DFT results

[DFT-PBEsol] orthorhombic In3Sn5 (Pmmm), neutral In vacancy (next to 4 In and 8 Sn), 32-atom cell, Sn-rich: formation enthalpy = 0.43 eV
[r2SCAN+D3(BJ)-ATM] monoclinic Y2Sc4O9 (Cm), neutral O interstitial, 30-atom cell, from the pure elements (remark: doubtful: it includes the strain energy of another functional's geometry): formation enthalpy = 1.07 eV
[PET-OMat-S (machine-learned potential)] trigonal PtSeTe (P3m1), neutral Te vacancy (site 1 of 5), 45-atom cell, from the pure elements (remark: doubtful: it includes the strain energy of another functional's geometry): formation enthalpy = 1.50 eV
[TM] tetragonal ScPt5Si (P4/mmm), neutral Pt vacancy (11-fold site), 28-atom cell, from the pure elements (remark: doubtful: it includes the strain energy of another functional's geometry): formation enthalpy = 2.42 eV
[DFT-HSE06] tetragonal FeRh2Pt (P4/mmm), neutral Rh vacancy, 32-atom cell, from the pure elements (remark: doubtful: it includes the strain energy of another functional's geometry): formation enthalpy = 2.24 eV
[DFT-PBEsol] cubic MnCo7 (Fm-3m), neutral He interstitial defect, 32-atom cell, Co-rich: formation enthalpy = 4.62 eV
[DFT-HSE06] SrCu12 (C2/m), neutral Cu vacancy (14-fold site), 26-atom cell, Cu-rich (remark: doubtful: it includes the strain energy of another functional's geometry): formation enthalpy = 0.69 eV
[mBEEF] orthorhombic Pd5Si (Cmcm), neutral Pd vacancy (next to 10 Pd and 3 Si), 36-atom cell, Pd-rich (remark: doubtful: it includes the strain energy of another functional's geometry): formation enthalpy = 1.57 eV
[r2SCAN+SOC] trigonal Ta2WMoS8 (P3m1), neutral S-on-W antisite, 48-atom cell, from the pure elements (remark: doubtful: it includes the strain energy of another functional's geometry): formation enthalpy = 6.44 eV
[SevenNet-0 (machine-learned potential)] hexagonal Hf4ZnC2Sb (P-6m2), neutral Hf vacancy (site 2 of 2), 32-atom cell, from the pure elements: formation enthalpy = 3.64 eV
[DFT-r2SCAN] TaNb4CN4 (I4mm), neutral N vacancy (site 3 of 4), 50-atom cell, from the pure elements: formation enthalpy = 1.51 eV
[SCAN+rVV10] AgCu2Al5 (Cm), neutral Al vacancy (next to 8 Al and 5 Cu), 24-atom cell, from the pure elements (remark: doubtful: it includes the strain energy of another functional's geometry): formation enthalpy = 1.42 eV